HfNb3C4 [#12] was studied in GGA-PBEsol, where its line resistivity at 8 nm linewidth and 300 K (square cross-section) equals 32.2 μΩ cm.
Within HSE, spinel CdIn2O4 is found to have an enthalpy of formation of -1.50 eV atom⁻¹.
Within r²SCAN, Zr2CuGe4 [Cmcm] is found to have an enthalpy of formation of -0.56 eV atom⁻¹.
PbAl4O8 [#12] was studied in HSE, where its V/N equals 10.9 Å^3/atom.